Computed values

Compound, Case, Method, Remark, Electronic energy of the S = 2 state relative to the S = 3 state [eV]
gaseous Cr(PF3), name: (trifluorophosphine)chromium, r²SCAN-D4//ωB97X-D3(BJ), "the quintet is spin-contaminated, so the true gap may differ much", 0.87
gaseous Mo(MeCp)⁻, "septet, anion of: (methylcyclopentadienyl)molybdenum", PBE0-D3(BJ)//ωB97X-D3(BJ), "the quintet is spin-contaminated, so the true gap may differ much", 0.62